Simulation summary

Within PET-OMAD-S (machine-learned potential), Pb substituting for Ga in GaAlAsBi [R3m] (1 in 7) is found to have an energy of substitution of 0.97 eV.
Nb_Ti in Ti-W-Al compound TiWAl6 [P4/mmm] (substituted fraction x = 1/4) was studied in MACE-MPA-0 (machine-learned potential), where its energy of substitution equals -0.16 eV.
Ge_Al in AlGaPSb [R3m] (substituted fraction x = 1/7) was studied in DFT (PBEsol), where its energy of substitution equals 0.88 eV.
Within DFT-LDA, P_Te (next to 3 Ge and 3 Sb) in Bi2GeSb2Te7 [P-3m1] (substituted fraction x = 1/21) is found to have an energy of substitution of 0.93 eV.
Within r2SCAN meta-GGA, Bi substituting for Ti in Mg2TiGeO6 [R3] (1 in 4) (remark: doubtful: it includes the strain energy of another functional's geometry) is found to have an energy of substitution of 7.99 eV.
Within DFT (PBE), F substituting for O (site 1 of 3) in beta-Ga2O3 [C2/m] (1 in 18) is found to have an energy of substitution of 0.88 eV.
Sb_Sn in Ba2TiSnO6 (barium titanium tin oxide) [Fm-3m] (substituted fraction x = 1/4) was studied in DFT (PBE) (remark: doubtful), where its energy of substitution equals 1.42 eV.
W_Mo in NbMoN2 (niobium molybdenum nitride) [P-6m2] (substituted fraction x = 1/9) was studied in MACE-MPA-0 (machine-learned potential), where its energy of substitution equals 0.00 eV.
Within DFT (PBEsol), Al_Si (7-fold site) in TiNiSi4 (titanium nickel silicide) [R-3m] (substituted fraction x = 1/16) is found to have an energy of substitution of 0.36 eV.
Al substituting for Si (site 1 of 5) in SnSi5Ge5C [Pm] (1 in 10) was studied in DFT (PBE) (remark: doubtful: it includes the strain energy of another functional's geometry), where its energy of substitution equals -1.08 eV.
Ca substituting for Sc in wolframite-type ScTaO4 [P2/c] (1 in 4) was studied in PET-OMat-S (machine-learned potential), where its energy of substitution equals 3.41 eV.
Within DFT (PBE), F_O in marcasite lithium superoxide (substituted fraction x = 1/16) is found to have an energy of substitution of -0.32 eV.
Within DFT (PBEsol), Al_Ge in GeO8Si3 [Cmmm] (substituted fraction x = 1/4) (remark: doubtful: it includes the strain energy of another functional's geometry) is found to have an energy of substitution of -2.84 eV.
Within DFT (PBEsol), Cl_O (site 6 of 9) in rhombohedral C3S [R3m] (substituted fraction x = 1/15) is found to have an energy of substitution of 4.80 eV.
P_S (site 5 of 6) in HfNbSnS6 (hafnium niobium tin sulfide) [P3m1] (substituted fraction x = 1/24) was studied in DFT-LDA (remark: doubtful: it includes the strain energy of another functional's geometry), where its energy of substitution equals 1.47 eV.
Br_Se (4-fold site) in CsAg4Se3 (cesium silver selenide) [P4/mmm] (substituted fraction x = 1/12) was studied in r2SCAN meta-GGA, where its energy of substitution equals -1.32 eV.
Pb_Ti in titanium(III) nitride (substituted fraction x = 1/16) was studied in MACE-MPA-0 (machine-learned potential), where its energy of substitution equals 8.33 eV.
O_N (site 3 of 4) in GeN4Si2 [P21/m] (substituted fraction x = 1/16) was studied in WC (remark: doubtful: it includes the strain energy of another functional's geometry), where its energy of substitution equals 0.10 eV.
O substituting for N (site 3 of 4) in Sc5AlN6 [P2/m] (1 in 12) was studied in MACE-MPA-0 (machine-learned potential), where its energy of substitution equals -3.32 eV.
Al substituting for Si in SrSi2 [P4132] (1 in 16) was studied in r2SCAN meta-GGA (remark: doubtful), where its energy of substitution equals 0.06 eV.
Within r2SCAN meta-GGA, Ag_Pd in C15 Laves phase BaPd2 [Fd-3m] (substituted fraction x = 1/16) is found to have an energy of substitution of 0.82 eV.
Within r2SCAN meta-GGA, Cd_Al (next to 2 As and 2 P) in Al3As2P [Imm2] (substituted fraction x = 1/15) is found to have an energy of substitution of 1.87 eV.
Within DFT-LDA, Ti_Ta in Ta2NbGe6 (tantalum niobium germanide) [C222] (substituted fraction x = 1/8) (remark: doubtful: it includes the strain energy of another functional's geometry) is found to have an energy of substitution of -0.72 eV.
Within r2SCAN+rVV10, La_Sr in B4S7Sr [Pmn21] (substituted fraction x = 1/4) (remark: doubtful: it includes the strain energy of another functional's geometry) is found to have an energy of substitution of 0.96 eV.
Within DFT (PBE), Zr_Ta in Li2TaNbO6 (lithium tantalum niobium oxide) [R-3] (substituted fraction x = 1/4) is found to have an energy of substitution of 1.44 eV.
Within rev-vdW-DF2, Se substituting for I in demicheleite-(I) (BiSI) [Pnma] (1 in 8) is found to have an energy of substitution of 1.83 eV.
Within PET-OMat-S+D3(BJ) (machine-learned potential), Pb_Sb in antimony(III) bromide [R-3] (substituted fraction x = 1/8) is found to have an energy of substitution of -0.42 eV.
In_Sn in Na-Ag-Sn compound NaAgSn [P63/mmc] (substituted fraction x = 1/12) was studied in PET-OMat-S (machine-learned potential), where its energy of substitution equals 0.07 eV.
Zr_Sc in AlGaInO6Sc [R3] (substituted fraction x = 1/4) was studied in r2SCAN meta-GGA (remark: doubtful), where its energy of substitution equals 2.12 eV.
Within DFT (PBEsol), S_Cl in vacancy-ordered double perovskite cesium titanium(IV) chloride (substituted fraction x = 1/24) is found to have an energy of substitution of 2.93 eV.
C_N in In2NP [R3m] (substituted fraction x = 1/7) was studied in r2SCAN meta-GGA, where its energy of substitution equals 1.83 eV.
Al_Sn (next to 2 C and 2 Ge) in CGe2Si2Sn [P1] (substituted fraction x = 1/6) was studied in DFT-LDA (remark: doubtful: it includes the strain energy of another functional's geometry), where its energy of substitution equals -1.17 eV.